Computed values

Co2Ni, (001) film, about 10 Å thick ({100} on the underlying cubic axes), with Rh for the outermost Co by r2SCAN -> magnetization M 1.37 μB/atom
Hf$_4$Zr$_4$Ir$_4$Co$_3$Ni [P$\bar{4}$3m] by r2SCAN (remark: not the ground state) -> magnetization M 0.35 μB/atom
MnCu$_2$Ga (110) [Fm$\bar{3}$m], thickness t = 6.2 Å by r2SCAN -> magnetization M 1.01 μB/atom
Zr$_8$Cr$_3$Pt [C222] by optPBE-vdW -> magnetization M 0.08 μB/atom
Pu2Pt2In [P4/mbm], (100) surface, 7.6 Å film by optB86b-vdW (remark: not the ground state) -> magnetization M 2.15 μB/atom
FeN$_4$ (110) [P$\bar{1}$], thickness t = 5.3 Å by HSEsol -> magnetization M 0.53 μB/atom
MgNi$_3$F$_8$ [R$\bar{3}$m] by OFR2 -> magnetization M 0.50 μB/atom
Ir3Co [P-6m2] by optB88-vdW -> magnetization M 0.44 μB/atom
Fe$_4$ZnGa (010) [C2/m], thickness t = 4.0 Å by optB88-vdW -> magnetization M 1.71 μB/atom
CuMoO4-III [P-1], (100) surface, 9.3 Å film by PBEsol (remark: not the ground state) -> magnetization M 0.17 μB/atom
Co2DyGe2 [No. 139] by HSE06 -> magnetization M 1.01 μB/atom
InCrS$_3$ [Cmc2$_1$], 2D sheet, 2-layer stack by MS1 -> magnetization M 0.60 μB/atom
Mn$_2$Bi$_3$ [R$\bar{3}$c] by PBEsol -> magnetization M 1.18 μB/atom
Fe$_2$Al (001) [I4$_1$/amd], thickness t = 5.6 Å by GAM -> magnetization M 1.60 μB/atom
TlCdCrCl$_6$ (11$\bar{2}$0) [P312], thickness t = 6.5 Å by r2SCAN+rVV10 -> magnetization M 0.33 μB/atom
FeCr$_2$S$_4$ (001) [C2/m], thickness t = 15.3 Å by HSE06 -> magnetization M 1.01 μB/atom
VAu$_5$ [P2/m] by r2SCAN -> magnetization M 0.48 μB/atom
TaRu$_3$, (0001) surface slab, ≈9 Å thick, Ru → Co substitution at the outermost Ru sites by PBEsol -> magnetization M 0.39 μB/atom
FePd$_2$Cu (100) [I4/mmm], thickness t = 9.7 Å by PBEsol -> magnetization M 0.98 μB/atom
Fe$_3$CoPt$_4$ (110) [P4/mmm], thickness t = 5.7 Å by HSE06 (remark: doubtful: the cells may be in different spin or electronic states, so their differences needn't come from the stated change) -> magnetization M 1.80 μB/atom
Zr$_4$FeCu$_3$ (110) [P4/mmm], thickness t = 11.3 Å by HSE06 -> magnetization M 0.25 μB/atom
Sc$_4$FeAl$_3$ (110) [P4/mmm], thickness t = 9.1 Å by r2SCAN -> magnetization M 0.09 μB/atom
FrRuF$_6$ [R$\bar{3}$m] by PBEsol -> magnetization M 0.38 μB/atom
RuIr$_2$Co$_2$ (10$\bar{1}$1) [R$\bar{3}$m], thickness t = 9.1 Å by BEEF-vdW -> magnetization M 0.74 μB/atom
IrIn$_2$BiO$_8$ (010) [Cmmm], thickness t = 6.9 Å by r2SCAN (remark: not the ground state) -> magnetization M 0.17 μB/atom
IrCo (11$\bar{2}$0) [P$\bar{6}$m2], thickness t = 6.6 Å by HISS -> magnetization M 1.48 μB/atom
CeNi$_2$Si$_2$ (100) [I4/mmm], thickness t = 6.0 Å by PBEsol+SOC -> magnetization M 0.08 μB/atom
La2NiPtO6 [P21/c] by r2SCAN -> magnetization M 0.20 μB/atom
Co2Pt, (001) film, about 11 Å thick, with Rh for the outermost Co by mBEEF -> magnetization M 1.28 μB/atom
Mn$_2$TiSe$_4$ (010) [Cm], thickness t = 3.5 Å by PBEsol -> magnetization M 1.43 μB/atom
Co$_2$ZnGe (110) [P4/mmm], thickness t = 4.0 Å by r2SCAN+SOC -> magnetization M 0.76 μB/atom
Ruddlesden-Popper Sr$_3$Fe$_2$O$_6$ by r2SCAN+rVV10 (remark: not the ground state) -> magnetization M 0.85 μB/atom